Calculated properties

Compound & Symmetry & Functional & Result \\
\hline
Sr₂(OH)₂IBr & Cm & r2SCAN meta-GGA & distance between the nearest oxygen and hydrogen atoms 0.96 Å; distance between the nearest strontium and oxygen atoms 2.45 Å; distance between the nearest hydrogen and iodine atoms 2.99 Å; distance between the nearest hydrogen and bromine atoms 3.09 Å \\
Ca4PtAg3 & Pm & r2SCAN meta-GGA & Ca 3d partial density of states at the Fermi level per eV per Ca atom 0.39; Pt 5d partial density of states at the Fermi level per eV per Pt atom 0.12; Ag 4d partial density of states at the Fermi level per eV per Ag atom 0.023 \\
Zr5Fe4Cu & P4/mmm & r2SCAN meta-GGA & V_zz(Cu) -1.65 ×10²¹ V/m²; η of the EFG at Cu 0.00; Cu quadrupolar coupling constant C_Q (absolute value) 8.77 MHz; maximum copper nuclear quadrupole resonance (NQR) frequency 4.39 MHz \\
Sc₂ZrGa₃ & Cmmm & r2SCAN meta-GGA & Im ε_inter at ħω = 0.5 eV 47; Im ε_inter at ħω = 0.75 eV 27; Im ε_inter at ħω = 1 eV 28; Im ε_inter at ħω = 1.25 eV 31; Im ε_inter at ħω = 1.5 eV 33; Im ε_inter at ħω = 2 eV 25 \\